First-principles data

A Zn atom (neighbours O at 1.96 and 2.01 Å; H at 1.63 Å; nearest metal Zn at 2.64 Å; 1.63 Å from the defect) at an O vacancy with one H 2.1 Å away (charge 0; as H on metal; the missing O was bonded to 1 In, 1 Ga and 2 Zn; the metals nearest to the vacant site are Zn at 1.6 Å, Zn at 1.9 Å, In at 2.2 Å, Ga at 3.0 Å and Ga at 3.5 Å) in amorphous In-Ga-Zn oxide (In:Ga:Zn = 1:1:2) was studied in LAK on r2SCAN geometries (remark: not checked against measurements; a learned potential made the glass; it may ionize in a larger cell; the isotropic part lacks core polarization; this form is never the stable one in HSE06), where its contact hyperfine coupling to the Zn-67 nucleus equals 170 MHz, its ⁶⁷Zn hyperfine coupling Axx (smallest-magnitude principal value) equals 157 MHz, its ⁶⁷Zn hyperfine tensor eigenvalue of second-largest magnitude equals 157 MHz and its largest-magnitude ⁶⁷Zn A-tensor principal component equals 195 MHz.

Within LAK on r2SCAN geometries, a Zn atom (neighbours O at 1.89, 1.89 and 2.12 Å; H at 1.65 Å; nearest metal Ga at 2.89 Å; 1.65 Å from the defect) at an O vacancy holding one H (charge 0; as H on metal; the missing O was bonded to 2 Ga and 1 Zn; nearest metals Ga at 1.7 Å, Ga at 1.8 Å, Zn at 2.0 Å, Zn at 3.8 Å and In at 3.8 Å) in amorphous-phase InGaZnO4 (remark: not checked against measurements; a learned potential made the glass; it may ionize in a larger cell; the isotropic part lacks core polarization; this form is never the stable one in HSE06) is found to have a contact hyperfine coupling to the Zn-67 nucleus of 35.5 MHz, a ⁶⁷Zn hyperfine coupling Axx (smallest-magnitude principal value) of 30.4 MHz, a ⁶⁷Zn hyperfine tensor eigenvalue of second-largest magnitude of 32.4 MHz and a largest-magnitude ⁶⁷Zn A-tensor principal component of 43.7 MHz.

Within HSE06 on r2SCAN geometries, a Zn atom (neighbours O at 1.89, 1.93 and 1.98 Å; H at 1.74 Å; nearest metal Ga at 2.93 Å; 1.74 Å from the defect) at an O vacancy holding one H (charge 0; as H on metal; the missing O was bonded to 2 Ga and 1 Zn; nearest metals Ga at 1.8 Å, Zn at 2.0 Å, Ga at 2.2 Å, Ga at 2.6 Å and Ga at 2.8 Å) in amorphous gallium zinc oxide with an atomic Ga:Zn ratio of 5:1 (remark: not checked against measurements; a learned potential made the glass; it may ionize in a larger cell; the isotropic part lacks core polarization; this form is never the stable one in HSE06) is found to have a contact hyperfine coupling to the Zn-67 nucleus of 47.3 MHz, a ⁶⁷Zn hyperfine coupling Axx (smallest-magnitude principal value) of 43.7 MHz, a ⁶⁷Zn hyperfine tensor eigenvalue of second-largest magnitude of 44.0 MHz and a largest-magnitude ⁶⁷Zn A-tensor principal component of 54.1 MHz.